First-principles data

Q: What does AMSET (r2SCAN's bands fitted to HSE06's, with spin-orbit coupling) give for tetragonal potassium azide in I4/mcm (temperature: 300, bands: hse06, carriers: holes, doping: 19)?
A: The p-type Seebeck coefficient S (10¹⁹ cm⁻³, 300 K, AMSET) is 396 μV/K, the peak thermoelectric power factor (PF) for holes calculated with AMSET at room temperature is 4.7 μW/(cm K²) and the maximum p-type thermoelectric figure of merit at room temperature (assumed κL) is 0.11.